Simulation summary

amorphous InGaZnO$_4$, O atom (bonded to 1 Ga and 3 Zn at 1.89 to 2.17 Å), quenched, defect-free, sample ID 5
functional: r2SCAN with semicore states
remark: such values missed their lab check; a learned potential made the glass
C_Q(¹⁷O): 4.47 MHz